| Formula | Symmetry | System | Functional | Volume per atom [Å3/atom] |
|---|---|---|---|---|
| PbSn2SeI4 | No. 140 | - | r2SCAN+rVV10 | 33.0 |
| ZrV2H4 | No. 227 | spin polarisation off | DFT-r2SCAN | 8.5 |
| RbSrVO4 | No. 63 | - | DFT-r2SCAN | 17.2 |
| NaGaTe2 | No. 160 | - | DFT-r2SCAN | 32.1 |